Computed values

Sb2 Se5 Sn1 [P1, #1], ε_biax = -2.4% in the (001) plane by SCAN+rVV10 -> volume 32.2 Å³ per atom
Al1 Ga1 P1 Sb1 [Pmc2_1, #26], at the lattice parameters of GaAlAsSb by DFT (PBEsol) -> lowest optical phonon at the zone centre (negative if imaginary) 55.19 cm⁻¹
Ru3 Zr5 [P4/mmm, #123], -2.25% [110] uniaxial strain, lateral dimensions fixed by hybrid DFT (HSE06) (remark: without LO-TO splitting) -> highest zone-center phonon frequency 268 cm⁻¹
Al1 N3 Sc1 Y1 [P3m1, #156] by SCAN0 -> computed smallest direct gap 3.650 eV
TaCoGe [P63mc] by hybrid DFT (HSE06) (remark: doubtful: the average over energy may be far from the value at the Fermi level itself, and can even change the other way) -> density of states within about 0.2 eV of the Fermi level 0.225 states/eV per atom
Al4AsSb3 [P3m1] by DFT-LDA -> elastic Debye temperature 300.7 K
hexagonal Fe3Sn, uniaxial strain ε = +0.5% along [1-100] by DFT (r2SCAN) -> lowest optical phonon at the zone centre (negative if imaginary) 101.0 cm⁻¹
C2 Co1 Sc1 [Amm2, #38] by PET-OMAD-S (machine-learned potential) (remark: without LO-TO splitting) -> highest zone-center phonon frequency 1346 cm⁻¹
Al1 Cu1 Ga1 O4 [Imma, #74] by PBEsol+D3 (remark: doubtful: it includes the strain energy of another functional's geometry) -> formation energy -1.93 eV per atom
S3 Se1 Te2 Zn6 [P3m1, #156] by DFT (r2SCAN) -> volume 23.0 Å³ per atom
Mg3 Pd2 [P-3m1, #164] by LAK -> volume 19.4 Å³ per atom
Al5 Ir1 Rh4 [P4/mmm, #123] by rev-vdW-DF2 -> density of states within about 0.2 eV of the Fermi level 0.246 states/eV per atom
Ge2 Ni1 Ru1 Sr1 [I-4m2, #119], ε_biax = +1.5% in the (001) plane by DFT (PBEsol) (remark: without LO-TO splitting) -> highest zone-center phonon frequency 276 cm⁻¹
Ba1 P2 Sr1 Zn1 [Cmc2_1, #36] by mBEEF (remark: doubtful: it includes the strain energy of another functional's geometry) -> formation energy -1.06 eV per atom
Co3 Mn4 Ni1 [Im-3m, #229] by HISS -> net magnetic moment 2.75 μB per atom
Cu4 Mg1 Sc1 [F-43m, #216], uniaxial strain ε = +1% along [111] by SevenNet-l3i5 (machine-learned potential) -> volume 14.7 Å³ per atom